Pt2CuAl in P4/mmm, Si substitutional on Al, 12.5% Si | BEEF-vdW (remark: doubtful: the k-mesh, or the interpolation on it, may be too coarse) | D(E) averaged from about 0.4 eV below to about 0.4 eV above EF 0.216 states/eV per atom